ilmenite-type zinc metagermanate was studied in PBEsol, where its polycrystalline shear modulus in the Voigt-Reuss-Hill approximation equals 55.89 GPa, its E_VRH equals 152.4 GPa, its elastic constant C11 equals 357.9 GPa, its elastic constant C12 equals 162.2 GPa, its elastic constant C13 equals 101.9 GPa and its elastic constant C33 equals 263.6 GPa.